Calculations on near-interfacial V_O defect containing 2 added H atoms, a-Al2O3 on a-InGaZn4O7 (within non-crystalline Al2O3, 0.4 Å from interface no. 2) with r2SCAN meta-GGA (remark: one site in one model; a metastable level in HSE06; includes a wider rearrangement of the stack; the same calculation in HSE06 missed its lab check) yield a trap energy E_T − E_V for the +1/0 transition, with respect to the a-InGaZn4O7 valence band of 0.61 eV.